Calculated properties

An O atom (bonded to 1 In, 1 Ga and 2 Zn; to 2 In, 1 Ga and 1 Zn without the defect; 3.90 Å from the defect) at an O vacancy holding two H (charge +2; as one H on metal and a hydroxyl; the missing O was bonded to 3 In; nearest metals In at 2.0 Å, In at 2.1 Å, In at 2.3 Å, Zn at 3.1 Å and In at 3.2 Å) in amorphous InGaZnO4 was studied in LAK on r²SCAN geometries (remark: such values missed their lab check; a learned potential made the glass), where its quadrupole coupling C_Q of ¹⁷O equals -3.68 MHz.